First-principles data

r2SCAN gives P_N in zirconium nitride (P6_3/mmc) (P doping level: 25%) a density of states within about 0.4 eV of the Fermi level of 0.224 states/eV per atom.
PBE gives aluminum phosphide (Imm2) (+0.8% biaxial strain in the (110) plane) a calculated widest gap near the Fermi level of 1.578 eV and a calculated gap between filled and empty levels of 1.578 eV. Measurements on unstrained AlP (phase not stated) find a band gap of 2.45 eV (approximate).
MACE-MPA-0 (machine-learned potential) predicts that CoNiAl (P3m1) (remark: without LO-TO splitting) has a top optical phonon of 312 cm-1.
PBEsol gives yttrium niobate (P2/c) (remark: doubtful: it includes the strain energy of another functional's geometry) an energy of formation of -3.30 eV/atom.